First-principles data

With LAK with a full core hole on r²SCAN geometries, we obtain for an O atom (neighbours Ga at 1.83 Å (which has 4 O), Ga at 1.87 Å (5 O), Ga at 2.01 Å (6 O)) in amorphous 1:4:1 indium-gallium-zinc oxide (defect-free, quenched sample 2, 1 eV broadening, energy scale calibrated to ZnO's measured peak) (remark: such values missed their lab check; a learned potential made the glass) an onset of the O K-edge absorption (where the cross-section reaches 0.25 Mb) of 532.95 eV, a centroid of the O K-edge absorption (over 528 to 548 eV) of 539.06 eV, a peak energy of the O K-edge absorption (1st of 2 peaks) of 535.6 eV and a peak energy of the O K-edge absorption (2nd of 2 peaks) of 540.4 eV.
Calculations on a free-standing 3.05 nm thick (112) film of Al3Hf in I4/mmm (D022 structure, 13 atomic layers) with RPBE on rescaled r²SCAN geometries yield a density of states at the Fermi level of 0.370 states/(eV atom).
With r²SCAN with HSE06 band edges, we obtain for interstitial Ni in rutile MgF2 in P42/mnm (remark: a lower state may be missing; less sure for a partly filled d or f shell; the host's gap may be too narrow) a transition level above valence band (+1/0) of 7.11 eV, a transition level below conduction band (+1/0) of 2.36 eV, a transition level above valence band (0/-1) of 8.92 eV and a transition level below conduction band (0/-1) of 0.55 eV.
With r²SCAN molecular dynamics, we obtain for one impact of a neutral 50 eV Ar atom on clean (100) surface of Si0.5Ge0.5 with a p(2×2) arrangement of buckled dimers (incident at 55° from the normal, on a line that passes 1.65 Å from Ge at the top and 1.99 Å from Ge 1.5 Å below the top, slab at 0 K, depths below the host's highest atom, negative above it) (remark: one trajectory, not a mean) a depth of the projectile (at 121.2 fs) of -4.27 Å.
Calculations on the Pt_Zr defect in baddeleyite (ZrO2) (net spin 1 μB at charge +1 and 0 μB at charge 0) with HSE06 (remark: the host also self-traps holes; such barriers missed their lab check, and real ones can be far lower) yield a classical capture barrier from the configuration-coordinate curves (hole capture at charge 0) of 0.00 eV and a Marcus capture barrier (hole capture at charge 0) of 0.00 eV.
With binary-encounter-Bethe (BEB) theory on Hartree-Fock orbitals with an ωB97M-V threshold, we obtain for gaseous Co(CO)(NO)(py) (name: carbonyl(nitrosyl)(pyridine)cobalt) (remark: not checked against measurements; its ionization threshold is unsure; spin-contaminated) a total electron-impact ionization cross section at 50 eV of 16.7 Å², a total electron-impact ionization cross section at 70 eV of 18.6 Å², a total electron-impact ionization cross section at 100 eV of 19.0 Å², a total electron-impact ionization cross section at 200 eV of 16.4 Å², a total electron-impact ionization cross section at 500 eV of 10.4 Å² and a total electron-impact ionization cross section at 1000 eV of 6.50 Å².
Calculations on a Li_i-Al_Si pair in α-quartz SiO2 in No. 154 (charge -1, spin 1/2, about C1 symmetry, nucleus: O with 2 Si at 1.66 to 1.73 Å and 1 Li at 1.83 Å, 1.73 Å from the atom with the most spin) with PBEsol on HSE06 geometries (remark: this charge is never the stable one; the sign means little, as η is near 1) yield a quadrupole coupling eQVzz/h of ¹⁷O of 2.97 MHz.
Calculations on the Au_Os defect in cubic OsAl in No. 221 with PBEsol on r²SCAN geometries (remark: not checked against measurements) yield a solution energy (against bulk Au and bulk Os) of -0.38 eV.
With harmonic transition-state theory on rev-vdW-DF2, we obtain for the elementary step HCOOH* → COOH* + H* on Rh(111) precovered with 1.3 cyclopentadienyl groups per nm² (1.57 nm² cell) (remark: this method missed its lab check on clean surfaces' barriers; any barrier to entering the layer is left out) a log10 of the reaction probability per collision from the gas (300 °C, if the layer doesn't block it) of -0.6.
With PBEsol, we obtain for migration of the bromine interstitial in fluorite CaF2 (path: the lowest for long-range travel, charge +1) (remark: not checked against measurements) a lowest principal value of the saddle's elastic dipole less the ground state's orientation average (positive if it expands the crystal) of -5.7 eV, a middle principal value of the saddle's elastic dipole less the ground state's orientation average (positive if it expands the crystal) of -1.8 eV and a highest principal value of the saddle's elastic dipole less the ground state's orientation average (positive if it expands the crystal) of 0.6 eV.
With r²SCAN+rVV10 + harmonic transition-state theory on rescaled rev-vdW-DF2 geometries and vibrations, we obtain for inward N diffusion at stepped Ir(211) (the most weakly bound atom of an adsorbed layer of 5.5 N atoms/nm² (4 per cell), with the others left on the surface, from its most stable site on the surface to that up to 2.15 Å deep) (remark: not checked against measurements; metastable, as a structure with two adatoms bonded lies lower) a log10 of the rate constant in s⁻¹ (200 °C) of -10.1, a log10 of the rate constant in s⁻¹ (300 °C) of -6.1 and a log10 of the rate constant in s⁻¹ (400 °C) of -3.3.
With ωB97X-D3(BJ), we obtain for the homogeneous gas-phase protolytic reaction between GeCl4 and HBr producing GeBrCl3 and HCl a reaction entropy at 298 K and 1 bar of 10.4 J/(mol K) and a zero-point contribution to the reaction enthalpy of 0.6 kJ/mol.